DFT results

formula & symmetry & system & method & remark & substitution energy [eV] \\
\hline
Hg$_5$SeTe$_4$ & Cm, monoclinic & point defect Cd$_{\mathrm{Hg}}$ (site 5 of 5), 1-in-15 replacement & r2SCAN+SOC & doubtful: it includes the strain energy of another functional's geometry & -0.6 \\
hafnium(IV) telluride & P6$_3$mc, hexagonal & point defect Sc$_{\mathrm{Hf}}$, 1-in-8 replacement & HSE06+D3(BJ) & - & -0.7 \\
Cu2CoTi3S8 & R-3m & As substituting for S (next to 1 Cu and 3 Ti), 1 in 16 & r2SCAN+rVV10 & doubtful: it includes the strain energy of another functional's geometry & 2.0 \\
CdZn$_6$S$_7$ & R3m, rhombohedral & point defect Bi$_{\mathrm{Zn}}$ (site 2 of 6), 1-in-18 replacement & DFT-r2SCAN & - & 3.3 \\
TiSn$_2$Pt$_2$Se$_{10}$ & P3m1, trigonal & point defect In$_{\mathrm{Pt}}$ (site 1 of 2), 1-in-6 replacement & DFT-r2SCAN & doubtful: it includes the strain energy of another functional's geometry & 0.0 \\
Ba$_2$SrMgO & P4/mmm, tetragonal & point defect Ca$_{\mathrm{Ba}}$, 1-in-12 replacement & DFT-PBEsol & - & -0.1 \\
ditantalum silicide & I4/mcm, tetragonal & point defect Pd$_{\mathrm{Ta}}$, 1-in-16 replacement & BEEF-vdW & doubtful: it includes the strain energy of another functional's geometry & 0.8 \\
InB$_2$P$_2$As & P3m1, trigonal & point defect Se$_{\mathrm{As}}$, 1-in-4 replacement & DFT-HSE06 & - & 1.5 \\
Zn$_3$Ga$_2$Se$_6$ & R3, rhombohedral & point defect In$_{\mathrm{Zn}}$, 1-in-9 replacement & r2SCAN+D3(BJ)-ATM & - & 1.6 \\
Hf$_2$SnS$_4$Se$_2$ & P$\bar{3}$m1, trigonal & point defect P$_{\mathrm{Se}}$, 1-in-8 replacement & rVV10 & - & 1.4 \\
YPd6Cu6 & C2/m & In substituting for Pd (site 3 of 3), 1 in 12 & DFT-r2SCAN & - & -0.2 \\
famatinite-type Cu$_3$AsSe$_4$ & - & point defect Te$_{\mathrm{Se}}$, 1-in-16 replacement & DFT-r2SCAN & - & 0.4 \\
Al$_3$AsSb$_2$ & Pm, monoclinic & point defect Mg$_{\mathrm{Al}}$ (site 4 of 6), 1-in-12 replacement & vdW-DF3-opt1 & doubtful: it includes the strain energy of another functional's geometry & 0.3 \\
Ba$_2$CuO$_3$ & Immm, orthorhombic & point defect Zn$_{\mathrm{Cu}}$, 1-in-5 replacement & DFT-HSE06 & doubtful: the cells may differ in a second way, such as a distortion that only some of them made, so their differences needn't come from the stated change & -1.2 \\
magnesium carbodiimide & Pnma, orthorhombic & point defect S$_{\mathrm{N}}$ (site 2 of 2), 1-in-16 replacement & DFT-PBEsol & - & 3.3 \\
Be$_2$Ge$_2$PAs$_3$ & C2, monoclinic & point defect Pb$_{\mathrm{Ge}}$, 1-in-8 replacement & DFT-HSE06 & doubtful: it includes the strain energy of another functional's geometry & 1.1 \\